DFT results

Q: What does LAK give for MgS3Zn2 [Pmn2_1]?
A: The calculated energy band gap is 3.54 eV.

Task: estimate the HSE06@PBE result for CdZnS2 [R3m] (-3% biaxial strain in the (0001) plane).
Answer: calculated energy band gap 2.18 eV